amorphous phase of Ta72N18O10, rapidly cooled from the melt, vibrations excluded by LDA + Kubo-Greenwood on PBEsol geometries (remark: the same calculation in r2SCAN missed its lab check on glasses; a learned potential made the glass) → residual resistivity 187 μΩ cm
Al(CH3)2Cl2* + Cu* ⟶ Al(CH3)Cl2* + Cu(CH3)* on the mixed Al-Cu termination of the η2 phase of CuAl, (001) with axes b < c < a by rev-vdW-DF2 (remark: this method missed its lab check; the saddle is only one stage's, and another may be higher; DFT didn't follow the whole path) → activation barrier from the separately adsorbed reactants 0.72 eV
Ru (hcp) sigma-7 (21-30)[0001] symmetric tilt boundary containing Pd, A = 0.61 nm² per solute by DFT-PBEsol (remark: only its sign in r2SCAN was checked against measurements; the host has moments that may be an artifact) → Rice-Wang change in the work of separation per solute atom (negative if embrittling) (solute left where the cleavage finds it) -0.26 eV
Al(CH3O)I2/D0_23-ZrAl3(110) (Al-terminated) by rev-vdW-DF2 (remark: this method missed its lab check) → adsorption energy (negative if bound) -3.06 eV, formation energy (against Al(s), CH4(g), H2O(g), HI(g) and H2(g)) -4.48 eV